DFT-PBEsol gives a neutral S-on-Mo antisite defect (S_Mo) (next to 2 S and 4 Se) in ordered W0.25Mo0.75S1.5Se0.5 (No. 25) (24-atom host supercell, chemical potentials taken from the elemental phases) (remark: doubtful: it includes the strain energy of another functional's geometry) a formation energy of 5.29 eV.

DFT-r2SCAN predicts that a neutral missing Cl atom (v_Cl) in hexagonal lanthanum chloride (24-site supercell, μ_La at the La-rich limit) has a formation energy of 0.47 eV.

rev-vdW-DF2 predicts that a neutral Te vacancy (next to 3 Mo) in WMoTe4 (P-6m2) (24-atom cell, from the pure elements) has a formation energy of 2.88 eV.

PET-OMAD-S (machine-learned potential) predicts that a neutral missing S atom (v_S) (site 2 of 3) in Pb7S6Se (No. 12) (28-atom host supercell, chemical potentials taken from the elemental phases) has a formation energy of 2.16 eV.

DFT-r2SCAN gives a neutral Mg-on-Zn antisite defect (Mg_Zn) (site 2 of 2) in Mg3CdZn2Se6 (No. 156) (36-atom host supercell, chemical potentials taken from the elemental phases) a formation energy of -1.35 eV.

DFT-PBEsol predicts that a neutral missing Bi atom (v_Bi) in Bi2O2S (bismuth oxysulfide) (No. 164) (30-atom host supercell, chemical potentials taken from the elemental phases) has a formation energy of 4.79 eV.

DFT-PBEsol predicts that the neutral C self-interstitial (C_i) in HfTaNbC3 (No. 107) (30-atom host supercell, chemical potentials taken from the elemental phases) has a formation energy of 4.28 eV.

MACE-MPA-0 (machine-learned potential) gives a neutral missing Al atom (v_Al) (next to 3 P and 1 Sb) in In4Al2PSb5 (No. 156) (36-atom host supercell, chemical potentials taken from the elemental phases) a formation energy of 1.47 eV.

DFT-PBEsol gives a neutral missing Mg atom (v_Mg) in MgBeZn2S4 (No. 160) (32-atom host supercell, chemical potentials taken from the elemental phases) a formation energy of 5.21 eV.

DFT-PBEsol predicts that a neutral H interstitial (H_i) in K2RuMoO6 (No. 123) (30-atom host supercell, chemical potentials taken from the elemental phases) (remark: doubtful: it includes the strain energy of another functional's geometry) has a formation energy of -0.21 eV.

DFT-PBEsol predicts that a neutral missing O atom (v_O) (next to 1 O, 2 Si and 1 Sn) in ordered Sn0.25Si0.75O2 (No. 65) (24-atom host supercell, chemical potentials taken from the elemental phases) has a formation energy of 3.94 eV.

MACE-MPA-0 (machine-learned potential) predicts that a neutral missing Al atom (v_Al) in MgInAlO4 (No. 74) (28-atom host supercell, chemical potentials taken from the elemental phases) has a formation energy of 10.74 eV.

r2SCAN+SOC predicts that a neutral F interstitial (F_i) in Ga7As3Sb4 (No. 1) (28-atom host supercell, chemical potentials taken from the elemental phases) (remark: doubtful: it includes the strain energy of another functional's geometry) has a formation energy of -2.21 eV.

DFT-PBEsol gives a neutral N vacancy in TaNbN2 (P-6m2) (36-atom cell, from the pure elements) (remark: doubtful: it includes the strain energy of another functional's geometry) a formation energy of 4.87 eV.

DFT-r2SCAN gives a neutral B interstitial (B_i) in 2H-gold (36-atom host supercell, chemical potentials taken from the elemental phases) (remark: doubtful) a formation energy of 1.61 eV.

DFT-PBEsol gives a neutral S interstitial in KCrP2S7 (C2) (33-atom cell, from the pure elements) (remark: doubtful: it includes the strain energy of another functional's geometry) a formation energy of 0.20 eV.